DFT results

r2SCAN molecular dynamics gives the recoil ejection of O from the surface of Si0.5Ge0.5 (100) (2×1) dimer-reconstructed surface, one H per dimer atom, with 6.5 extra O/nm² (one trajectory following a 11.4 eV push of O directly away from the surface along its normal, 1 O-Ge and 1 O-Si bonds holding it, 1.23 Å beneath the uppermost atom, 1.22 nm² cell at 0 K) a force pulling the O atom back toward the surface at 4.67 fs of 3.96 eV/Å, a force pulling the O atom back toward the surface at 9.81 fs of 5.81 eV/Å, a force pulling the O atom back toward the surface at 14.9 fs of 4.70 eV/Å, a force pulling the O atom back toward the surface at 22.41 fs of 3.40 eV/Å, a force pulling the O atom back toward the surface at 31.24 fs of 2.39 eV/Å and a force pulling the O atom back toward the surface at 44.22 fs of 1.67 eV/Å.